{"formula": "lanthanum oxybromide/molybdenum trioxide vdW heterojunction", "xc": "r²SCAN+rVV10 with HSE06 band edges", "remark": "this method failed a lab check: barrier for holes", "hole barrier from the lower sheet into the upper [eV]": -1.71}
{"formula": "PtTeS/germanium selenide vdW heterojunction", "xc": "r²SCAN+rVV10 with HSE06 band edges", "remark": "unreliable, as it has next to no gap; this method failed a lab check: barrier for holes", "hole barrier from the lower sheet into the upper [eV]": 0.908}
{"formula": "W0.75Mo0.25S2/molybdenum diselenide vdW heterojunction", "xc": "r²SCAN+rVV10 with HSE06 band edges", "remark": "this method failed a lab check: barrier for holes", "hole barrier from the lower sheet into the upper [eV]": 0.345}
{"formula": "lanthanum oxyiodide/MoSi2N4 vdW heterojunction", "xc": "r²SCAN+rVV10 with HSE06 band edges", "remark": "this method failed a lab check: barrier for holes", "hole barrier from the lower sheet into the upper [eV]": 1.00}
{"formula": "MoSTe on GaSe", "xc": "r²SCAN+rVV10 with HSE06 band edges", "remark": "this method failed a lab check: barrier for holes", "hole barrier from the lower sheet into the upper [eV]": -1.54}
{"formula": "W0.25Mo0.75Te2/WTeS vdW heterojunction", "xc": "r²SCAN+rVV10 with HSE06 band edges", "remark": "this method failed a lab check: barrier for holes", "hole barrier from the lower sheet into the upper [eV]": -0.946}
{"formula": "HfS2 on ZrNI", "xc": "r²SCAN+rVV10 with HSE06 band edges", "remark": "this method failed a lab check: barrier for holes", "hole barrier from the lower sheet into the upper [eV]": 1.50}
{"formula": "boron nitride/platinum diselenide vdW heterojunction", "xc": "r²SCAN+rVV10 with HSE06 band edges", "remark": "this method failed a lab check: barrier for holes", "hole barrier from the lower sheet into the upper [eV]": 0.884}
{"formula": "lanthanum oxybromide/tungsten diselenide vdW heterojunction", "xc": "r²SCAN+rVV10 with HSE06 band edges", "remark": "this method failed a lab check: barrier for holes", "hole barrier from the lower sheet into the upper [eV]": 2.69}
{"formula": "lead(II) oxide/tin monosulfide vdW heterojunction", "xc": "r²SCAN+rVV10 with HSE06 band edges", "remark": "this method failed a lab check: barrier for holes", "hole barrier from the lower sheet into the upper [eV]": 0.433}
{"formula": "tungsten diselenide/hafnium trisulfide vdW heterojunction", "xc": "r²SCAN+rVV10 with HSE06 band edges", "remark": "this method failed a lab check: barrier for holes", "hole barrier from the lower sheet into the upper [eV]": -1.28}
{"formula": "aluminum oxychloride/SiH vdW heterojunction", "xc": "r²SCAN+rVV10 with HSE06 band edges", "remark": "this method failed a lab check: barrier for holes", "hole barrier from the lower sheet into the upper [eV]": 3.33}